r²SCAN+rVV10 predicts that LaCo2As3 (space group I4/mmm) has a volume of 19.4 Å³ per atom.